r2SCAN + SOC run on SrYCuTe3 (Cmcm) (remark: The undoped crystal's own electrons and holes change the coefficient by 10 μV/K or more up to 10¹⁹ per cm³ at 900 K, and the second set's often at heavier doping and lower temperature too. Those values hang on the gap, and on giving electrons and holes the same relaxation time. r2SCAN usually makes a gap too narrow. HSE06 gives these bands a gap of 0.97 eV) finished: undoped conductivity over relaxation time (600 K) = 0.0056 ×10¹⁸ per Ω m s, undoped conductivity over relaxation time (900 K) = 0.089 ×10¹⁸ per Ω m s
HSE06 hybrid DFT run on Ba3Lu4O9 (R32), XPS O 1s signal finished: binding energy from the valence band top = 526.09 eV